DFT results

compound; space group; case; method; result
Ba3Sn2; P43212; -0.5% uniaxial strain along [001]; GGA-PBEsol; "energy relative to the unstrained cell 0.183 meV/atom; uniaxial stress, positive in tension -0.253 GPa"
SnMoS4; P-6m2, #187; (0001) plane strained biaxially by +0.75%; DFT-LDA; "energy relative to the unstrained cell 1.702 meV/atom; mean in-plane stress, positive in tension 1.863 GPa"
Ag3Sb; P-6m2; +1% biaxial strain in the (0001) plane; vdW-DF2; "energy relative to the unstrained cell 0.872 meV/atom; mean in-plane stress, positive in tension 0.496 GPa"
Ba2SnTiO6; Fm-3m, #225; (001) in-plane biaxial strain of +2%, no out-of-plane cell relaxation; PET-OMAD-S (machine-learned potential); "energy relative to the unstrained cell 11.69 meV/atom; mean in-plane stress, positive in tension 6.689 GPa"